First-principles data

TiVCN (space group R3m), external pressure of 7.5 GPa | hybrid DFT (HSE06) | lowest Γ-point phonon frequency excluding acoustic modes (imaginary reported as negative) 208.1 cm^-1
GaLaSe2 (space group P21), under biaxial strain of +2% in the (001) plane | DFT (r2SCAN) | lowest Γ-point phonon frequency excluding acoustic modes (imaginary reported as negative) 62.41 cm^-1
cooperite (platinum(II) sulfide), -0.5% uniaxial strain parallel to [100] | PBEsol0+SOC | lowest Γ-point phonon frequency excluding acoustic modes (imaginary reported as negative) 115.6 cm^-1
Nb4B2SnO (space group P-6m2) | DFT (r2SCAN) | lowest Γ-point phonon frequency excluding acoustic modes (imaginary reported as negative) 59.94 cm^-1
AuRb4Br3 (space group Cmmm), using the Cs4AuBr3 cell parameters | DFT (PBEsol) | lowest Γ-point phonon frequency excluding acoustic modes (imaginary reported as negative) 28.57 cm^-1
ordered CdS0.5Se0.25Te0.25 (space group R3m) | DFT (r2SCAN) | lowest Γ-point phonon frequency excluding acoustic modes (imaginary reported as negative) 24.42 cm^-1
vanadium disilicide (space group Fddd) | SevenNet-l3i5 (machine-learned potential) | lowest Γ-point phonon frequency excluding acoustic modes (imaginary reported as negative) 158.2 cm^-1
SnPbSSe (space group C2/m) | DFT (r2SCAN) | lowest Γ-point phonon frequency excluding acoustic modes (imaginary reported as negative) -57.52 cm^-1
hcp Al (space group P63/mmc), +1.6% uniaxial strain along [0001], other dimensions held | HISS | lowest Γ-point phonon frequency excluding acoustic modes (imaginary reported as negative) 141.7 cm^-1
CuSrAs (space group P63/mmc) | HISS | lowest Γ-point phonon frequency excluding acoustic modes (imaginary reported as negative) 81.60 cm^-1
SrCaS2 (space group R-3m) | PBEsol+D3(BJ) | lowest Γ-point phonon frequency excluding acoustic modes (imaginary reported as negative) 140.9 cm^-1
Cd2RuHf3 (space group P4/mmm) | DFT (r2SCAN) | lowest Γ-point phonon frequency excluding acoustic modes (imaginary reported as negative) 58.78 cm^-1